Simulation summary

According to r²SCAN+rVV10, C6H5N3O2 [P212121] has an electron density of states mass of 5.7 m_e, an effective density of conduction states at 300 K of 3.4e+20 per cm³, a distance to the next conduction band of 0.00 eV, a hole mass of 12 m_e, a hole density of states mass of 10 m_e and an effective density of valence states at 300 K of 8.4e+20 per cm³.